When the etch step (*O)SiF3 + PF3(g) → *OPF2 + SiF4(g) (PF3 breaking the last Si-O back bond; once the site has reacted with 2 HF) on amorphous SiO2 slab terminated with OH at an areal density of 4.1 nm⁻² (reaction site: Si, initial bonds to F: 1.56, 1.57 and 1.57 Å, to O: 1.60 Å, bond broken: 1.60 Å, cell area: 1.45 nm²) is calculated with HSE06-D3(BJ)//r2SCAN+rVV10 with a ωB97M-V cluster correction (remark: not checked against measurements; a better way to the gas may need less; one patch of a glass that a learned potential made; one site of one small amorphous model; the surface is metastable, as it has a lower form), the desorption energy of the gaseous product is 0.27 eV.